Crystal; Symmetry; System; Theory; Remark; Hole effective mass m_h* harmonically averaged over directions [m_e]
GaScN2; P3m1; on the lattice of GaAlN2; GGA-PBE; doubtful; 3.993
BeZnS2; P3m1, #156; -; r2SCAN+D3(BJ); -; 0.574
Na2YAuCl6; Fm-3m; -; optB88-vdW; -; 0.789
Cs2LiLuCl6; R-3m, #166; -; GGA-PBE; -; 1.596